ordered Mg0.2Zn0.8Se0.6Te0.4 (R3m) / r2SCAN / crystallographic density Dx 5.003 g/cm3 / average nearest-neighbor distance ⟨dNN⟩ 2.502 Å / length of lattice vector a 4.180 Å / unit-cell edge length c 51.19 Å / average distance from the Zn site to its 4 nearest neighbors 2.547 Å